Simulation summary

r2SCAN+SOC predicts that a (001) slab of monoclinic Ag3Sn4 (space group C2/m, No. 12) (11.1 Å film) (remark: doubtful: it includes the strain energy of another functional's geometry) has a surface energy of 0.59 J/m². r2SCAN-L gives a (001) slab of monoclinic CdGa2SnO6 (space group C2/c, No. 15) (11.1 Å film) (remark: doubtful: it includes the strain energy of another functional's geometry) a surface energy of 1.11 J/m². MACE-MPA-0 (machine-learned potential) gives a (001) slab of orthorhombic MgY6Ru5 (space group Immm, No. 71) (21.6 Å film) a surface energy of 1.27 J/m². r2SCAN predicts that a (0001) slab of rhombohedral nickel subselenide (space group R32, No. 155) (4.7 Å film) has a surface energy of 1.31 J/m². BEEF-vdW gives a (110) slab of tetragonal Sc5RuPd4 (space group P4/mmm, No. 123) (4.6 Å film) (remark: doubtful: it includes the strain energy of another functional's geometry) a surface energy of 1.32 J/m². HSE06 predicts that a (001) slab of orthorhombic Ta6W5Ru (space group Immm, No. 71) (20.3 Å film) (remark: doubtful: it includes the strain energy of another functional's geometry) has a surface energy of 3.39 J/m². PBEsol gives a (110) slab of tetragonal TiTaNbRu3 (space group P4mm, No. 99) (8.6 Å film) a surface energy of 2.60 J/m². PBEsol predicts that a (11-20) slab of rhombohedral YNiAl4Ge2 (space group R-3m, No. 166) (10.2 Å film) has a surface energy of 1.41 J/m².